Calculated properties

## sulfur atom replacing aluminum at the Σ3 [11̄0](112) symmetric tilt grain boundary in RhAl of CsCl type, area per solute atom of 0.87 nm²
GGA-PBEsol results
remark: not checked against measurements
Rice-Wang change in the work of separation per solute atom (negative if embrittling) (solute at its most stable site on either fracture surface): -2.29 eV

## elemental silicon (Si), Tl_Si, charge 0, spin 1/2, about C3v symmetry, nucleus: Tl with 4 Si at 2.52 to 2.64 Å, part of the defect, 2.64 Å from the atom with the most spin
HSE06 hybrid DFT results
remark: probably depends on the cell's size; the isotropic part lacks core polarization
isotropic ²⁰⁵Tl hyperfine coupling a: -1389 MHz
axial ²⁰⁵Tl hyperfine coupling b (A∥ = a + 2b): 410 MHz

## the reaction W(CO)* → W* + CO* on W(110)
RPBE//rev-vdW-DF2 results
remark: this method puts whole depositions too far uphill
reaction energy (each species adsorbed separately): 0.14 eV

## the transition state of the gas-phase protolysis Al(CH3)3 + HCl → Al(CH3)2Cl + CH4, singlet path
ωB97X-D3(BJ) results
Al-C distance (breaking bond): 2.04 Å
Al-C Mayer bond order (breaking bond): 0.83
H-Cl distance (breaking bond): 1.40 Å
H-Cl Mayer bond order (breaking bond): 0.68
Al-Cl distance (forming bond): 2.51 Å
Al-Cl Mayer bond order (forming bond): 0.41

## amorphous indium zinc oxide with an atomic In:Zn ratio of 1:2, In atom (neighbours O at 2.08, 2.08, 2.10 and 2.36 Å; H at 1.96 and 2.10 Å; nearest metal Zn at 2.96 Å; 1.91 Å from the defect) at an O vacancy holding two H (charge +1; as two H on metals; the missing O was bonded to 1 In and 3 Zn; nearest metals Zn at 1.7 Å, In at 1.9 Å, Zn at 2.2 Å, Zn at 2.7 Å and In at 3.2 Å)
r2SCAN meta-GGA results
remark: a learned potential made the glass; this method's Ga and In couplings were 30 to 70% too small in two measured radicals; the isotropic part lacks core polarization; this form is never the stable one in HSE06
isotropic ¹¹⁵In hyperfine coupling: -206 MHz
principal ¹¹⁵In hyperfine value (smallest in size): -188 MHz
principal ¹¹⁵In hyperfine value (middle in size): -211 MHz
principal ¹¹⁵In hyperfine value (largest in size): -220 MHz

## Si dangling bond (backed by three C) with added SH near the interface of SiO2 on the polar faces of 4H-SiC, 0.8 Å inside 4H-SiC from interface 1, SiO₂/4H-SiC on the (0001) Si face
HSE06 hybrid DFT results
remark: one site in one model; this method missed its lab check
isotropic S-33 hyperfine coupling of the atom with the most spin (charge state +1): 46.8 MHz

## amorphous SiO2 with 4.1 OH per nm², tris(acetylacetonato)ruthenium adsorbed on a full inhibitor layer of bis(dimethylamino)dimethylsilane (bound by SiMe2(NMe2)2 + H* → SiC4H12N* + C2H7N; 2.1 per nm²), less one molecule per cell,, 1.45 nm² cell
r2SCAN+rVV10 results
remark: not checked against measurements; one patch of a glass that a learned potential made; the reference layer relaxed to a lower form; the slab has a lower form
molecular adsorption energy (negative if bound): -1.21 eV

## neutral Cl atom interacting with a neutral Pd atom in vacuum, lowest electronic state found, relative to the separated-atom limit
scalar-relativistic ωB97M-V results
remark: not checked against measurements
interaction energy (2 Å apart): -2.256 eV

## Y₄C₅ (yttrium carbide) (Pbam), r2SCAN-relaxed structure, c < a < b
HSE06 hybrid DFT results
ballistic conductance per area (across the (001) plane): 0.396 ×10¹⁵ S/m²
ballistic conductance per area (across the (100) plane): 0.285 ×10¹⁵ S/m²
ballistic conductance per area (across the (010) plane): 0.293 ×10¹⁵ S/m²
ballistic conductance per area (across the (110) plane): 0.303 ×10¹⁵ S/m²
ballistic conductance per area (across the (101) plane): 0.392 ×10¹⁵ S/m²
ballistic conductance per area (across the (011) plane): 0.396 ×10¹⁵ S/m²

## Sc2Rh5GaB2 (P4/mbm), r2SCAN structure
HSE06 hybrid DFT results
product ρλ of resistivity and mean free path (constant mean free path, along a): 40.5 ×10⁻¹⁶ Ω m²
product ρλ of resistivity and mean free path (constant mean free path, along c): 21.6 ×10⁻¹⁶ Ω m²
product ρλ of resistivity and mean free path (constant mean free path, from the conductivity's mean over directions): 31.4 ×10⁻¹⁶ Ω m²

## neutral Sc atom interacting with a neutral Sn atom in vacuum, spin-polarized (unrestricted), lowest state found
scalar-relativistic r2SCAN results
net number of unpaired spins (0.7 Å apart): 3
net number of unpaired spins (0.8 Å apart): 3
net number of unpaired spins (0.9 Å apart): 3
net number of unpaired spins (1 Å apart): 3
net number of unpaired spins (1.1 Å apart): 3
net number of unpaired spins (1.2 Å apart): 1

## SiHMe3 adsorbed on bare AlN(10-10), associative (non-dissociative) adsorption at 1.08 nm⁻²
RPBE-D3//r2SCAN+rVV10 results
remark: not checked against measurements; at best metastable, as a reacted form is lower in r2SCAN+rVV10
adsorption energy (negative if bound): -0.95 eV